crystal	system	theory	remark	result
fcc Ir Σ7 (321)[-111] symmetrical tilt boundary containing Sn	areal solute density 1/0.83 nm⁻²	PBEsol	the same calculation in r2SCAN missed its lab check	segregation energy from a substitutional site in bulk Ir (negative if bound) (most stable site) -0.87 eV
Ti at the coincidence interface of Ir(111) with N-terminated wurtzite AlN(000-1)	one solute atom per 0.77 nm², matched at 4:3 surface cells, rotated by 30°, AlN strained by 1% and 1%	PBEsol	not checked against measurements; an idealized interface, with no sites tried inside the AlN	segregation energy from a substitutional site in bulk Ir (negative if bound) (most stable site) -0.66 eV
Si at the coincidence interface of Ir(111) with bcc Ta(110)	one solute atom per 0.77 nm², matched at 6:5 surface cells, rotated by 19.5°, Ta strained by 0.8% and -1.3%	r2SCAN	not checked against measurements; an idealized interface, with no sites tried inside the Ta	segregation energy from a substitutional site in bulk Ir (negative if bound) (most stable site) -0.25 eV
Cu solute at the CSL-matched Ir(111)‖Ti(0001) interface	on the most compressed Ir site, 1 solute/1.02 nm², 16:13 surface cells, twisted by 13.9°, Ti strained by 2.7% and 2.7% in plane	r2SCAN	not checked against measurements; an idealized interface, with no sites tried inside the Ti; the interface's composition is only metastable; a lower structure may exist	segregation energy from a substitutional site in bulk Ir (negative if bound) -0.34 eV
Al at the Ir/TaN coincidence phase boundary, (111) plane of Ir against the N-terminated (0001) plane of WC-type TaN	areal solute density 1/1.02 nm⁻², commensurate 16:13 surface cells, θ = 13.9°, ε(TaN) = 2.7%, 2.7%	RPBE	not checked against measurements; an idealized interface, with no sites tried inside the TaN	segregation energy from a substitutional site in bulk Ir (negative if bound) (most stable site) -0.84 eV
Co at the coincidence interface of Ir(111) with β-Si3N4(0001)	substituting for Ir 3.3 Å from the interface plane, one solute atom per 1.60 nm², matched at 25:3 surface cells, rotated by 30°, Si3N4 strained by 3.2% and 3.2%	r2SCAN	not checked against measurements; an idealized interface, with no sites tried inside the Si3N4	segregation energy from a substitutional site in bulk Ir (negative if bound) -0.15 eV
interfacial W in coherently matched Ir(111)/Ru(0001)	areal solute density 1/0.77 nm⁻², commensurate 1:1 surface cells, θ = 0°, ε(Ru) = 0.5%, 0.5%	RPBE	not checked against measurements; an idealized interface, with no sites tried inside the Ru	segregation energy from a substitutional site in bulk Ir (negative if bound) (most stable site) 0.17 eV